DFT results

1. SiF4 adsorbed on bare Cu(111), coverage 1.14 per nm², intact: vdW-DF2 (remark: the same calculation in r2SCAN+rVV10 missed its lab check) adsorption energy (negative if bound) -0.21 eV
2. WF₆ adsorbate on a fluorinated m-ZrO₂(1̄11) slab, 18.0 F atoms/nm², undissociated, 0.75 molecules/nm²: RPBE-D3//r2SCAN+rVV10 (remark: not checked against measurements; the surface is metastable, as it has a lower form) adsorption energy (negative if bound) -0.18 eV
3. InMe3 adsorbed on hydroxylated monoclinic HfO2(-111), with 2.3 terminal OH, 2.3 bridging OH and 2.3 H2O per nm², undissociated, 0.76 molecules/nm²: RPBE-D3//r2SCAN+rVV10 (remark: not checked against measurements; a bond of the surface opens) adsorption energy (negative if bound) -0.71 eV
4. XeF₂ on a-Al₂O₃ with 7.2 F per nm², undissociated, 0.90 molecules/nm²: ωB97M-V//r2SCAN+rVV10 (remark: not checked against measurements; one small patch, and a learned potential made the glass; the surface is metastable, as it has a lower form; at best metastable, as a reacted form is lower in r2SCAN+rVV10) adsorption energy (negative if bound) -1.46 eV
5. PH₃ on partially silylated alpha-cristobalite SiO₂(101) with 2.4 OSiMe3 and 2.4 OH per nm², undissociated, 0.61 molecules/nm²: RPA@PBEsol//r2SCAN+rVV10 (remark: not checked against measurements; one of several forms of this termination) adsorption energy (negative if bound) -0.22 eV
6. N₂ adsorbed on Mo(110) already carrying 12.5 NH adsorbates per square nanometre, A = 1.12 nm²: optB88-vdW//rev-vdW-DF2 (remark: the same calculation in rev-vdW-DF2 missed its lab check on clean surfaces) adsorption energy E_ads (negative = bound) -0.59 eV, E_ads − E_ads(clean surface), positive if weaker 0.91 eV
7. CoCp2 adsorbed on β-Si3N4(0001) with 6.0 OH and 6.0 NH per nm², undissociated, 0.67 molecules/nm²: HSE06-D3//r2SCAN+rVV10 (remark: not checked against measurements; the surface is metastable, as it has a lower form) adsorption energy (negative if bound) -0.59 eV
8. C₂H₆(ads) on Ru(101̄1): RPBE//rev-vdW-DF2 (remark: the same calculation in rev-vdW-DF2 missed its lab check) adsorption energy E_ads (negative = bound) 0.22 eV, formation energy with CH₄(g) and H₂(g) as reference states 1.04 eV
9. SiH(NMe2)3 adsorbed on bare Si(100), with buckled dimers (p(2×2)), undissociated, 0.85 molecules/nm²: HSE06-D3//r2SCAN+rVV10 (remark: the same calculation in r2SCAN+rVV10 missed its lab check; at best metastable, as a reacted form is lower in r2SCAN+rVV10) adsorption energy (negative if bound) -2.34 eV
10. NH₃ adsorbate on Ge(111) with a complete Ge–Cl termination layer, undissociated, 0.80 molecules/nm²: ωB97M-V//r2SCAN+rVV10 (remark: not checked against measurements) adsorption energy (negative if bound) -0.12 eV
11. SiH3(NEt2) adsorbed on bare TiN(100), coverage 0.86 per nm², intact: vdW-DF2 (remark: the same calculation in r2SCAN+rVV10 missed its lab check) adsorption energy (negative if bound) -0.90 eV
12. OH on the bare (110) surface of rutile TiO₂, undissociated, 0.87 molecules/nm²: r2SCAN+rVV10 (remark: not checked against measurements; a self-trapped state could be lower; the gap nearly closes, so it's sensitive to the cell and method; depends on the slab's thickness; a bond of the surface opens) adsorption energy (negative if bound) -1.35 eV